Calculated properties

diamond cubic Si in Fd-3m, Se on Si's site next to Se on Si's site, in its lowest form at each charge
functional: DFT-HSE06
remark: a charge isn't stable at this strain
E_v-referenced +1/0 charge-state transition energy at +2% biaxial strain in the (001) plane, most favourable orientation: 0.800 eV